{"compound": "YbPuO4", "space_group": "R-3m", "method": "r²SCAN+U", "J_s [T]": 0.31}
{"compound": "Ca3Zn2Ga3", "space_group": "Cmcm", "method": "DFT-r2SCAN", "D(E_F) [per eV per atom]": 0.54}